Calculated properties

Formula & System & Theory & Remark & Change in surface dipole moment per simulation cell upon adsorption (positive when its positive end faces outward) [e Å] & Zero-point vibrational energy correction to E$_{ads}$ [eV] & Harmonic adsorption entropy at 250 °C and 1 bar [J/(mol K)] \\
\hline
amorphous SiO$_2$ with 4.1 OH/nm² & dicarbonyl(cyclopentadienyl)(ethyl)ruthenium adsorbed, surface cell area 1.45 nm² & r²SCAN+rVV10 & one patch of a glass that a learned potential made; the slab has a lower form & 0.24 & 0.07 & -216 \\
amorphous Si3N4 with 4.3 NH2 and 4.3 NH per nm² & tris(tert-butoxy)(hydroxy)silane adsorbed, 1.16 nm² cell & r²SCAN+rVV10 & crowded by its periodic images; one patch of a glass that a learned potential made; the slab has a lower form & -0.01 & 0.04 & -224 \\